crystal & space group & lab value & theory & remark & ΔH$_{f}$ [eV atom⁻¹] \\
\hline
monoclinic ordered SiTe$_{1.5}$S$_{0.5}$ & Cm, No. 8 & - & optPBE-vdW & - & -0.17 \\
tetragonal BaMg$_{2}$PtSi & I4mm, No. 107 & - & DFT (PBEsol) & - & -0.56 \\
monoclinic F$_{2}$GaO$_{6}$ScSe$_{2}$ & Pm, No. 6 & - & r2SCAN meta-GGA & - & -1.98 \\
rhombohedral NiO$_{3}$Pb & R$\bar{3}$, No. 148 & - & r2SCAN+rVV10 & - & -1.09 \\
tetragonal AlO$_{2}$Rb & I$\bar{4}$2d, No. 122 & - & MACE-MPA-0 (machine-learned potential) & - & -2.67 \\
Hf2V2N3 & I4/mmm & - & r2SCAN+rVV10 & doubtful: it includes the strain energy of another functional's geometry & -1.52 \\
rhombohedral ordered Sc$_{0.625}$In$_{0.375}$N & R$\bar{3}$m, No. 166 & - & r2SCAN meta-GGA & - & -1.32 \\
tetragonal InNbTiZn & P4mm, No. 99 & - & DFT-LDA & - & -0.16 \\
monoclinic ordered GaSe$_{0.25}$S$_{0.75}$ & Cm, No. 8 & - & MACE-MPA-0+D3(BJ) (machine-learned potential) & - & -0.69 \\
trigonal CaLi$_{2}$O$_{2}$ & P$\bar{3}$m1, No. 164 & - & DFT (PBEsol) & - & -2.34 \\
Zr4Au3In & P4/mmm & - & SevenNet-0 (machine-learned potential) & - & -0.44 \\
cubic HfPtZn$_{2}$ & F$\bar{4}$3m, No. 216 & - & MACE-MPA-0 (machine-learned potential) & - & -0.57 \\
rhombohedral CrMo$_{2}$NbO$_{6}$ & R3, No. 146 & - & DFT (PBEsol) & doubtful & -1.92 \\
tetragonal C$_{3}$NbTa$_{2}$ & P4/nmm, No. 129 & - & r2SCAN+SOC & - & -0.72 \\
tetragonal Cl$_{4}$I$_{2}$Rb$_{2}$Te & I4/m, No. 87 & - & MACE-MPA-0 (machine-learned potential) & - & -1.27 \\
orthorhombic AlNbO$_{4}$ & Cmmm, No. 65 & - & SCAN+rVV10 & - & -3.16 \\
Ba2ZrTiSe6 & Fm-3m & - & r2SCAN meta-GGA & - & -1.77 \\
trigonal ordered Sn$_{0.375}$Ge$_{0.25}$Si$_{0.375}$ & P3m1, No. 156 & - & PET-OMat-S (machine-learned potential) & - & 0.17 \\
rhombohedral GeSc$_{2}$Te & R3m, No. 160 & - & HSE06 hybrid DFT & - & -1.12 \\
hexagonal AgGaHf & P$\bar{6}$m2, No. 187 & - & PBEsol+SOC & - & -0.30 \\
rhombohedral Al$_{2}$CaPt & R3m, No. 160 & - & r2SCAN meta-GGA & - & -0.86 \\
orthorhombic AlAsBi$_{2}$Ga$_{3}$P & Pmm2, No. 25 & - & PET-MAD-S 1.6 (machine-learned potential) & - & -0.19 \\
tetragonal P$_{2}$Zn & I4$_{1}$22, No. 98 & P2Zn (tetragonal, P41212): formation enthalpy -101.7 kJ/mol (298 K) & DFT (PBEsol) & - & -0.18 \\
hexagonal GeTi$_{2}$ & P6$_{3}$/mmc, No. 194 & - & r2SCAN meta-GGA & - & -0.61 \\
cubic Cl$_{3}$CsIn & Fm$\bar{3}$m, No. 225 & - & SCAN+rVV10 & - & -1.75 \\
tetragonal PtY$_{3}$Zn$_{2}$ & P4/mmm, No. 123 & - & DFT (PBEsol) & - & -0.65 \\
SrPdMg & P-6m2 & - & r2SCAN meta-GGA & - & -0.43 \\
rhombohedral BiGaSeTe$_{2}$ & R$\bar{3}$m, No. 166 & - & HSE06 hybrid DFT & doubtful: it includes the strain energy of another functional's geometry & -0.27 \\
TiAuAl & F-43m & - & PET-OMAD-S (machine-learned potential) & - & -0.45 \\
trigonal ordered Si$_{0.4375}$Ge$_{0.5625}$ & P3m1, No. 156 & - & HSE06 hybrid DFT & - & 0.03 \\
hexagonal P$_{2}$ZnZr$_{6}$ & P$\bar{6}$2m, No. 189 & - & WC & doubtful: it includes the strain energy of another functional's geometry & -0.80 \\
Cu3SbTe3S & R3m & - & DFT (PBEsol) & - & -0.05 \\